CoFe2Cu2 (space group P2/m) | r²SCAN+SOC | magnetic moment: 1.49 μB/atom
InMnVF6 (space group P312) | PBEsol+SOC | magnetic moment: 0.78 μB/atom